We ran rev-vdW-DF2 on Si2H6/Si-covered δ-Ni2Si(100) (b < a < c, Ni-terminated, 13.4 Si/nm²) (slab area 1.05 × 10⁻¹⁴ cm² per cell) (remark: this method missed its lab check on clean surfaces; it may split as it lands; it binds differently on the clean surface) and found that its change in E_ads with respect to the pristine surface (positive = less strongly bound) is 2.55 eV.
We ran r2SCAN+rVV10//rev-vdW-DF2 on Ir(MeCp)(chd) adsorbed on Ir(211) precovered with 5.5 H per nm² (1.82 nm² cell, chd: 1,3-cyclohexadiene) (remark: the same calculation in rev-vdW-DF2 missed its lab check on clean surfaces; an adsorbate's ring lies on the surface, and has nearly left its metal; an adsorbed state may be short-lived) and found that its change in E_ads with respect to the pristine surface (positive = less strongly bound) is 1.39 eV.
When RuCl2(CO)3 on the (0001) surface of ruthenium precovered with 15.7 zinc atoms per nm² (slab area 1.02 × 10⁻¹⁴ cm² per cell) is calculated with rev-vdW-DF2 (remark: this method missed its lab check on clean surfaces; it may split as it lands; an adsorbed state may be short-lived), the change in E_ads with respect to the pristine surface (positive = less strongly bound) is 2.65 eV.
We ran r2SCAN+rVV10//rev-vdW-DF2 on Ti(N(CH3)2)4 adsorbed on Si-terminated C54-TiSi2(111) precovered with 3.9 N(CH3)2 per nm² (slab area 1.82 × 10⁻¹⁴ cm² per cell) (remark: the same calculation in rev-vdW-DF2 missed its lab check on clean surfaces; the search may have missed a lower arrangement of the layer; it binds differently on the clean surface) and found that its change in E_ads with respect to the pristine surface (positive = less strongly bound) is 1.39 eV.